Compound, Space group, Functional, Result
KSnO2, P-1, r2SCAN, formation energy relative to the convex hull 26 meV per atom; atomisation energy per atom 4.16 eV per atom; mass density 4.49 g/cm^3; energy of formation including the spin-orbit interaction -1.706 eV per atom
C9H3N3, P21, r²SCAN+rVV10, shortest C–H distance 1.08 Å; shortest C–N distance 1.15 Å; shortest C–C distance 1.40 Å
In2Sr3F12, P4/mbm, HSE06, computed Eg (direct) 7.15 eV; computed band gap with SOC 7.12 eV
FeGe2O4, Imma, r²SCAN+U, Curie–Weiss temperature -31 K
URh2Li2S6, C2/m, r²SCAN shifted to the HSE06 gap, refractive index approximately perpendicular to (001) at a wavelength of 589 nm 2.71; principal refractive index at 589 nm (4° from b) 3.40; n(589 nm) at 5° from the a axis 3.81
CuGe, P63/mmc, r2SCAN, Drude plasma frequency 8.77 eV; root mean square (RMS) electron velocity on the Fermi surface 11.9 ×10⁵ m/s; interconnect figure of merit ρλ 7.78 ×10⁻¹⁶ Ω m²; smallest intraband plasma frequency 8.21 eV; largest principal value of ωp 9.04 eV; electrical resistivity times electron mean free path (ρ·λ) for transport along the best axis 7.38 ×10⁻¹⁶ Ω m²
CaZnSiO4, Cmcm, r2SCAN, mean Ca Bader volume 11.3 Å³; mean Zn Bader volume 11.0 Å³; mean Si Bader volume 2.8 Å³; mean O Bader volume 14.8 Å³
Cu4Yb2As3, P-62m, r2SCAN, reflectance at a wavelength of 450 nm 46 %; reflectance at a wavelength of 550 nm 42 %; reflectance at a wavelength of 633 nm 37 %; reflectance at a wavelength of 650 nm 36 %
AlSr2S8O28, P21/c, r2SCAN, net spin moment 0.03 μB per atom
NiNaCs2F6, C2/m, r²SCAN+U, average partial charge on cesium by Bader partitioning 0.92 e; average partial charge on sodium by Bader partitioning 0.90 e; average partial charge on nickel by Bader partitioning 1.73 e; average partial charge on fluorine by Bader partitioning -0.75 e
Zn2EuSi2, I4/mmm, r2SCAN, interband part of Im ε(ω) at a photon energy of 3 eV 21; interband part of Im ε(ω) at a photon energy of 5 eV 8.1
Rh6TaTi, P4/mmm, r2SCAN, absorption cross section per unit volume of a small sphere in water from 400 to 700 nm 6.5 μm²/μm³; absorption cross section per unit volume of a small sphere in water from 700 to 1350 nm 3.3 μm²/μm³